We ran SOGGA on the (100) surface of CoPtPdNi in I-4m2 (5.6 Å film) and found that its work function Φ is 5.0 eV. When a sheet of H2Cd2O3 in P-3m1, #164 (2-layer) is calculated with HSE06+D3, the calculated direct band gap is 2.313 eV.